DFT results

formula & symmetry & case & experimental value & functional & remark & result \\
\hline
yttrium zirconium antimonide Y₃Zr₂Sb₃ & P4/mmm, #123 & - & - & r2SCAN & - & mass density 6.31 g/cm3; energy above the convex hull of competing phases 40 meV atom⁻¹; atomisation energy per atom 4.94 eV per atom; total DOS at the Fermi energy 0.58 per eV per atom \\
orthorhombic LaGaO3 & Pnma & - & band gap = 4.4 eV (orthorhombic perovskite), density = 7.208 g/cm³ (perovskite, from unit-cell volume) & HSE06 & - & calculated smallest direct gap 5.56 eV; calculated E_gap with SO coupling 5.45 eV; mass density 7.23 g/cm3; energy above the convex hull of competing phases 14 meV atom⁻¹ \\
Cu₂GeHgSe₃Te & Cm, #8 & - & - & HSE06 & - & calculated smallest direct gap 0.48 eV; mass density 6.41 g/cm3; energy above the convex hull of competing phases 16 meV atom⁻¹ \\
1T-RhTe₂ & P3̄m1, #164 & - & - & r2SCAN & - & spin polarization of the current (negative for minority spin) 0.00 %; ω_p,min over all directions 4.41 eV; largest principal plasma frequency 5.82 eV; bulk resistivity times mean free path, ρ_0λ 12.6 10⁻¹⁶ Ω m²; best-axis resistivity scaling figure of merit ρ_0 × λ 10.9 10⁻¹⁶ Ω m²; ρλ along the worst axis 18.5 10⁻¹⁶ Ω m² \\
potassium lead indium oxide K₂PbIn₂O₆ & Cmcm, #63 & - & - & r2SCAN & - & net magnetic moment μ 0.0 μ_B/atom \\
Ba₃O₅Si & I4/mcm, #140 & - & - & r2SCAN+rVV10 & - & formation energy from the elements -3.2 eV per atom \\
SrCu3As2 & C2/m & - & - & r2SCAN & - & mass density 6.62 g/cm3; energy above the convex hull of competing phases 5 meV atom⁻¹; atomisation energy per atom 3.71 eV per atom; total DOS at the Fermi energy 0.28 per eV per atom \\
GaGeTe & R-3m & - & - & r2SCAN+rVV10 & - & V/N 28 Å3/atom \\
ErUPt6 & P4/mmm & - & - & r2SCAN+rVV10 & 4f moments left out; the magnetic order is undecided & maximum local magnetic moment 1.61 Bohr magnetons; spontaneous magnetization 0.00 T; absolute spin polarisation at the Fermi level 0.00 %; energy of the lowest non-ferromagnetic order relative to the ferromagnetic state -4 meV per magnetic atom \\
Pt4SeS3 & I-42m & - & - & r2SCAN & without LO-TO splitting & top zone-centre optical mode 442 cm^-1 \\
strontium indium arsenide SrIn₂As₂ & P6₃/mmc, #194 & temperature: 300 & - & Boltzmann equation in the hybrid HSE06 & - & average fractional linewidth Γ/ω at T = 300 K from the HSE06 phonon BTE 0.99 % \\
NaNdFeWO6 & P21 & - & - & r2SCAN+U & - & bulk elastic modulus 133 GPa \\